rhombohedral Pb<sub>3</sub>GeSi<sub>6</sub> [R3m]; r2SCAN+SOC (remark: doubtful: it includes the strain energy of another functional's geometry); E<sub>f</sub> 0.33 eV per atom
monoclinic HfTiSiGe [Pm]; r2SCAN+rVV10 (remark: doubtful: it includes the strain energy of another functional's geometry); E<sub>f</sub> -0.74 eV per atom
hexagonal VTaC<sub>2</sub> [P-6m2]; rSCAN (remark: doubtful: it includes the strain energy of another functional's geometry); E<sub>f</sub> -0.51 eV per atom
orthorhombic SnGeSi<sub>2</sub>O<sub>8</sub> [Cmmm]; PBE; E<sub>f</sub> -2.00 eV per atom
rhombohedral GeSb<sub>2</sub>S<sub>2</sub>Te<sub>2</sub> [R3m]; PET-OMAD-S (machine-learned potential) (remark: doubtful: it includes the strain energy of another functional's geometry); E<sub>f</sub> -0.12 eV per atom
tetragonal Li<sub>2</sub>BiVO<sub>6</sub> [P4/m]; PBEsol; E<sub>f</sub> -1.60 eV per atom
orthorhombic Ca<sub>3</sub>In<sub>2</sub>Bi<sub>4</sub> [Pnnm]; PBEsol; E<sub>f</sub> -0.54 eV per atom
tetragonal TaNb<sub>2</sub>C<sub>3</sub> [I4/mmm]; PBE; E<sub>f</sub> -0.63 eV per atom
tetragonal CaMgS<sub>2</sub> [P4/mmm]; PET-MAD-S 1.6 (machine-learned potential); E<sub>f</sub> -2.02 eV per atom
rhombohedral Ge<sub>4</sub>Si<sub>3</sub>C<sub>3</sub> [R3m]; r2SCAN (remark: doubtful: it includes the strain energy of another functional's geometry); E<sub>f</sub> 0.92 eV per atom
orthorhombic La<sub>2</sub>ZnO<sub>4</sub> [Cmce]; PBEsol (remark: doubtful: it includes the strain energy of another functional's geometry); E<sub>f</sub> -2.83 eV per atom
hexagonal Ta<sub>2</sub>HfSnS<sub>4</sub> [P-6m2]; PET-MAD-S 1.6 (machine-learned potential); E<sub>f</sub> -0.93 eV per atom